Calculated properties

- Mg$_2$CrO$_4$ (Pbcm, No. 57): DFT (r2SCAN) magnetic moment 0.00 μB per atom